DFT results

crystal, case, theory, remark, nuclear quadrupole coupling constant C_Q of ¹⁷O [MHz]
melt-quenched amorphous InGaZnO4 (quench rate 3 K/ps), "O atom (bonded to 1 Ga and 3 Zn; 2.08 Å from the defect) at interstitial H (charge -1; as a hydroxyl; nearest metals Ga at 2.4 Å, Ga at 2.5 Å, Zn at 2.5 Å, Ga at 2.8 Å and In at 2.8 Å)", LAK on r2SCAN geometries, "such values missed their lab check; a learned potential made the glass; the structure isn't a minimum in HSE06; metals trap two of the electrons, and in HSE06 such forms are almost never as stable as charge +1; includes a lasting rearrangement of the glass", -2.37